Simulation summary

Compound; Space group; System; Theory; Remark; Result
the gas-phase protolysis RuOF4 + HCOOH → RuO(HCOO)F3 + HF; -; -; ωB97X-D3(BJ) (ωB97X-V for some structures); -; "activation entropy at 298 K and 1 bar (from separated reactants, singlet path) -165.6 J/(mol K); zero-point contribution to the activation enthalpy (from separated reactants, singlet path) 1.2 kJ/mol"
film of Hf₀.₅Zr₀.₅O₂ on SiO₂-covered Si(001); -; "Si atom (bonded to 4 O at 1.62 to 1.75 Å; 2.5 Å from the defect's centre; 1.7 Å into the amorphous SiO2 from the Si/SiO2 interface at the channel's lower face) at an O vacancy (charge +2; 1.7 Å into the amorphous SiO2 from the SiO2/Hf0.5Zr0.5O2 interface nearest the channel's lower face) in a stack"; r²SCAN ΔSCF on HSE06 geometries; "atoms' shifts narrowly missed their lab check; one small model of the interface; a final state kept from drawing electrons into an empty level; the frozen core made Si's shifts 12% too large in test molecules; includes this model's interface dipole; not converged with the cell's size"; core-level Si 2p binding-energy shift (relative to the mean line inside the Si without the defect) 5.18 eV
tetragonal rutile O₂Sn; -; P-on-O substitution (PO), net magnetization 0 μB (q = +7), 1 μB (q = +6), metastable geometry for q = +6; HISS; "it has rearranged away from the named sites; one charge is never the lowest (negative U); an unsure charge correction; such barriers missed their lab check, and real ones can be far lower"; classical capture barrier from the configuration-coordinate curves (hole capture at charge +6) 0.24 eV
reaction Al(N(CH3)2)3* → Al(N(CH3)2)2* + N(CH3)2* on Al-terminated θ-CuAl2(001) precovered with 2.2 Me-amd per nm²; -; 1.83 nm² cell, Me-amd: N,N'-dimethylacetamidinate; RPBE//rev-vdW-DF2; "the layer has a lower arrangement that the search missed; the layer rearranges into a higher form than its reference, and a lower one may exist"; energy of the transition state less that on the clean surface, both relative to the gas 2.89 eV
bilayer of GaSe-type Ga2SeTe (Se-Ga-Ga-Te from the bottom) on ZrSe2 in AbC CbbC stacking; -; bottom-up stacking notation, uppercase anions, strained into a commensurate 1×1 cell; r²SCAN+rVV10; not checked against measurements; "energy relative to AbC AccA stacking 77.62 meV per unit cell; interlayer spacing between the facing atomic planes 3.815 Å; electrostatic potential step (vacuum above minus below) 475.8 mV"
short-circuited Ir/o-Hf₀.₅Zr₀.₅O₂/Ir heterostructure (polar Pca2_1 phase, all layers (111)-oriented); -; 6 cation planes thick, ordered alloy, fcc Ir strained to fit the film, abrupt single-domain model, polarization counted from cubic fluorite, with 1/2 N added for each outermost cation at its top interface, polarized away from the top interface; PBEsol on r²SCAN+rVV10 geometries; not checked against measurements; shift of the top interface's electron barrier from the stoichiometric interface's 0.63 eV
the reaction SiH2I2* → SiHI2* + H* on Ni-terminated δ-Ni2Si(100) (axes b < a < c) precovered with 22.9 Ni per nm²; -; 1.05 nm² cell; rev-vdW-DF2; "the saddle is mainly another motion than the bond's breaking; further bonds break past the saddle"; "Si-H distance in the transition state (breaking bond) 1.52 Å; magnitude of the transition state's imaginary frequency (rigid slab) 77 cm-1; net Bader charge on the adsorbate in the transition state 0.12 e; zero-point correction to the forward barrier -0.05 eV"
amorphous In-Ga-Zn oxide (In:Ga:Zn = 1:2:1); -; "Ga atom (bonded to 5 O; 3.27 Å from the defect) at an O vacancy holding one H (charge -1; as H on metal; the missing O was bonded to 2 In, 1 Ga and 1 Zn; nearest metals Zn at 1.9 Å, In at 2.3 Å, In at 2.3 Å, Ga at 2.5 Å and In at 3.4 Å)"; HSE06 on r²SCAN geometries; "such values missed their lab check; a learned potential made the glass; it may ionize in a larger cell; metals trap two of the electrons, and in HSE06 such forms are almost never as stable as charge +1"; quadrupole coupling C_Q of ⁷¹Ga 15.6 MHz
Hf₂Si₂O₅N₂ glass; -; one H2 molecule, min.-energy site, 1 cell, d(center–nearest atom) = 2.18 Å in pristine glass, min. contact d(H···Hf) = 2.20 Å; r²SCAN+rVV10; "not checked against measurements; a learned potential made the glass"; "solution energy (from the free gas, negative if bound) -0.12 eV; zero-point correction to the solution energy 0.16 eV"
clean β-Si₃N₄(101̄0) surface; -; Br atom (bonded to Si of the surface) of reacted HBr (split into Br (on Si) and H (on N)), coverage 0.76 × 10¹⁴ cm⁻²; PBEsol ΔSCF on r²SCAN+rVV10 geometries; "its lab check passed, but had no case like this; other products may be lower"; core-level Br 3d5/2 binding energy (from the vacuum level of the adsorbate-free surface, calibrated to one measured line) 75.52 eV
polar orthorhombic (Pca21) HfO₂ with Y on 6.25% of the cation sites and Ta on 6.25% of the cation sites; -; Hf₂₈Y₂Ta₂O₆₄ SQS (one configuration), (001) film strained biaxially by 0%, collective polarization reversal, o-t-o path; r2SCAN; "the same calculation in r2SCAN+rVV10 missed its lab check; real films switch at far lower fields"; "intrinsic coercive field from the path's steepest slope (forward) 15.2 MV/cm; intrinsic coercive field from the path's steepest slope (backward) 15.8 MV/cm"
cubic HfN; Fm3̄m, #225; He at a vacancy trap on the Hf sublattice; PBEsol on rescaled r²SCAN geometries; not checked against measurements; "log10 of the vacancies per host atom needed to trap half of the He (100 °C) -49.4; log10 of the vacancies per host atom needed to trap half of the He (400 °C) -27.6; log10 of the vacancies per host atom needed to trap half of the He (800 °C) -17.5"
hydroxylated bixbyite In₂O₃(111) surface with 3.4 bridging OH groups per nm²; -; "surface In atom (bonded to 5 O, and to O of the adsorbate; 1.4 Å below the adsorbate-free surface's top heavy atom; one of 2 alike) beside the adsorbed product of the step O-H* + Ti(OiPr)4 → O-Ti(OiPr)3* + iPrOH, coverage 0.56 × 10¹⁴ cm⁻²"; PBEsol ΔSCF on r²SCAN+rVV10 geometries; "its lab check passed, but had no case like this; its calibration, in a metal, may not carry over; the product may have lower forms"; core-level In 3d5/2 binding energy (from the vacuum level of the adsorbate-free surface, calibrated to one measured line) 448.34 eV
cubic CaF₂; Fm3̄m, #225; complex of a native F interstitial and a Ca vacancy defect (Fᵢ–Vac_Ca), charge -1, C3v symmetry, atom: the defect's F, with 1 F as neighbours; r2SCAN; the structure may be metastable in r2SCAN; "single-atom (Einstein) wavenumber (stiffest axis, with all other atoms held) 673 cm-1; single-atom (Einstein) wavenumber (middle axis, with all other atoms held) 177 cm-1; single-atom (Einstein) wavenumber (softest axis, with all other atoms held) 163 cm-1"
bare amorphous Al2O3; -; "Cl atom (bonded to Al, and to Al of the surface; Cl-Al 2.61 Å, Cl-surface Al 2.18 Å) of intact adsorbed AlCl3, coverage 0.90 per nm²"; PBEsol ΔSCF on r²SCAN+rVV10 geometries; "not checked against measurements; one small patch, and a learned potential made the glass; partly dissociated, with a bond stretched by over 18%; a bond of the surface opens"; core-level Cl 2p3/2 binding-energy shift (relative to Cl bonded to Al in gaseous AlCl3) -0.97 eV
reaction Pt(CH3)3Cp(g) + 8 NH3(g) → Pt(s) + 8 HCN(g) + 15 H2(g); -; -; rev-vdW-DF2; this method missed its lab check, putting depositions too far uphill; "electronic reaction energy 16.34 eV; reaction free energy with each gas at 1 bar (200 °C) 4.44 eV; reaction free energy with each gas at 1 bar (300 °C) 2.65 eV; reaction free energy with each gas at 1 bar (400 °C) 0.82 eV"